Task: estimate the optB88-vdW//r2SCAN+rVV10 result for MoCl5 adsorbed on a full inhibitor layer of trimethoxy(propyl)silane (bound by Si(nPr)(OMe)3 + H* → SiC5H13O2* + CH4O; 2.8 per nm²) on a-SiO2 (4.1 OH/nm²) (simulation cell cross-section 1.45 nm²) (remark: not checked against measurements; one patch of a glass that a learned potential made; the slab has a lower form).
Answer: adsorption energy for molecular (undissociated) adsorption, negative if favorable -0.68 eV